formula	symmetry	expt.	functional	remark	result
AgAu8Zn2	C2/m, No. 12	-	r2SCAN	-	C46 10.2 GPa
Zr2NbSi2	P4/mbm, No. 127	-	r2SCAN	-	Zr 4d partial density of states at the Fermi level per eV per Zr atom 0.41; Nb 4d partial density of states at the Fermi level per eV per Nb atom 0.65; Si 3p partial density of states at the Fermi level per eV per Si atom 0.068
C2H3KN4O4	P21/c, No. 14	-	r2SCAN+rVV10 shifted to the HSE06 gap	-	absorption threshold for vertical transitions at α = 1 μm⁻¹ 3.32 eV; computed blueshift of the absorption onset from the bandgap 0.02 eV; absorption threshold for vertical transitions at α = 10 μm⁻¹ 3.46 eV; direct contribution to the absorption coefficient at 589 nm 0.00 per μm; ideal solar cell efficiency η (thickness L = 0.5 μm, direct absorption) 2.1 %
Cu2InF6	Pnnm, No. 58	-	HSE06	-	computed bandgap 0.51 eV
Mo2N	I41/amd, No. 141	-	r2SCAN	-	V_zz(Mo) -4.81 ×10²¹ V/m²; Mo quadrupolar asymmetry parameter η_Q 0.17; modulus of the molybdenum nuclear quadrupole coupling e²Qq/h 2.56 MHz; highest Mo NQR frequency 0.763 MHz; V_zz(N) 0.99 ×10²¹ V/m²; N quadrupolar asymmetry parameter η_Q 0.00
Y2Ag3	I4/mmm, No. 139	-	r2SCAN	-	absorptive part of the interband relative permittivity at 3 eV 10; absorptive part of the interband relative permittivity at 5 eV 6.6
Y5Ir2Ag2	Cmce, No. 64	-	r2SCAN	-	mean net atomic charge of Y from Bader analysis 1.59 e; mean net atomic charge of Ir from Bader analysis -2.35 e; mean net atomic charge of Ag from Bader analysis -1.62 e
ZrCo6Ga6	Immm, No. 71	-	r2SCAN	-	product of resistivity and electron mean free path along the least favourable axis 114 ×10⁻¹⁶ Ω m²
Ca2Pt5Si3	Ibam, No. 72	-	r2SCAN	-	mean net atomic charge of Ca from Bader analysis 1.46 e; mean net atomic charge of Pt from Bader analysis -1.35 e; mean net atomic charge of Si from Bader analysis 1.28 e
ZnAlB	P3m1, No. 156	-	r2SCAN	-	absorptive part of the interband relative permittivity at 3 eV 15; absorptive part of the interband relative permittivity at 5 eV 2.9
SbCl3	Pnma, No. 62	cohesive energy = 2.61 eV per atom (heats of formation), density = 3.06 g/cm³ (orthorhombic, 298 K), formation enthalpy = -382.4 kJ/mol (298 K)	r2SCAN+rVV10	-	energy above the hull (EAH) 0.0 meV/atom; atomisation energy per atom 2.78 eV atom⁻¹; theoretical density 3.35 g/cc; SOC-corrected formation energy -1.091 eV atom⁻¹
BaAlUO5	C2/c	-	r2SCAN+U shifted to the HSE06 gap	-	absorption threshold for vertical transitions at α = 1 μm⁻¹ 5.27 eV; computed blueshift of the absorption onset from the bandgap 1.30 eV; absorption threshold for vertical transitions at α = 10 μm⁻¹ 5.51 eV; direct contribution to the absorption coefficient at 589 nm 0.00 per μm; ideal solar cell efficiency η (thickness L = 0.5 μm, direct absorption) 0.0 %
WCr4Al	F-43m, No. 216	-	r2SCAN	-	bulk elastic modulus 251 GPa
Dy(NO3)3	P21/c, No. 14	-	r2SCAN+rVV10	4f levels left out	linear pressure coefficient of E_g 0.0 meV/GPa; computed ∂E_g/∂(ln V) 0.00 eV; computed rate of change of the minimum vertical gap with the natural logarithm of volume 0.00 eV; K 26.1 GPa
MgPdGa6	C2/m	-	r2SCAN	-	theoretical density 6.40 g/cc
GaNbO4	I-4, No. 82	-	r2SCAN+rVV10	-	energy offset between the first and second valence bands 0.00 eV